First-principles data

* WMoN₂ in P3m1, -2% biaxial strain in the (0001) plane: DFT (PBE) density of states within about 0.4 eV of the Fermi level 0.382 states/eV per atom
* W₇Mo in P4̄m2, neutral W-on-Mo antisite defect (W_Mo), calculated in a cell of 32 atoms: rSCAN density of states within about 0.4 eV of the Fermi level 0.399 states/eV per atom
* In₃NPAs in P3m1: r2SCAN meta-GGA density of states within about 0.4 eV of the Fermi level 0.085 states/eV per atom
* NbMo₂ in P3̄m1, Ta-for-Nb substitution (Ta_Nb), 11.1% Ta substitution: DFT (PBEsol) density of states within about 0.4 eV of the Fermi level 0.557 states/eV per atom
* WN in P6₃/mmc, neutral W vacancy defect (Vac_W) (site 2 of 2), calculated in a cell of 32 atoms: DFT (PBE) density of states within about 0.4 eV of the Fermi level 0.319 states/eV per atom
* WMoTe₄, free-standing 2D crystal: WC density of states within about 0.4 eV of the Fermi level 0.255 states/eV per atom
* Ga₂AsBi in R3m, Sn-for-As substitution (Sn_As), 1/13 substitution: DFT-LDA density of states within about 0.4 eV of the Fermi level 0.131 states/eV per atom
* Zr2Ge2PCl in P4mm: RPBE density of states within about 0.4 eV of the Fermi level 0.227 states/eV per atom
* ZrAlN2 in P-3m1: DFT (PBEsol) density of states within about 0.4 eV of the Fermi level 0.240 states/eV per atom
* Si₂CGe in P3m1, P-for-Ge substitution (P_Ge), 1/9 substitution: DFT (PBEsol) density of states within about 0.4 eV of the Fermi level 0.257 states/eV per atom
* Ti₂CN in R3̄m, P-for-N substitution (P_N), 25% P substitution: MS2 density of states within about 0.4 eV of the Fermi level 0.329 states/eV per atom
* rock-salt ZrN: rVV10 density of states within about 0.4 eV of the Fermi level 0.339 states/eV per atom